crystal & symmetry & case & method & result \\
\hline
Nb10Si6C & P-31m & (10-10)-oriented surface, top layer 2 Si, then 2 Nb & DFT (r2SCAN) & E_surf 2.34 J m-2 \\
Zn2Sn2As3N & C2 & Sb_Sn & hybrid DFT (HSE06) & transition level ε(0/1+) measured from the VBM 0.28 eV; donor ionization energy (0/1+) 0.00 eV \\